Computed values

We ran PET-MAD-S 1.6 (machine-learned potential) on SrLaPd₂P₂ (P3̄m1) (remark: without LO-TO splitting) and found that its highest zone-center phonon is 239 cm⁻¹.